First-principles data

Crystal & Space group & Case & Functional & Surface energy per unit area [J/m^2] \\
\hline
HfTiNbN3 & P3m1 & (11-20) surface, 7.7 Å film & DFT-r2SCAN & 2.63 \\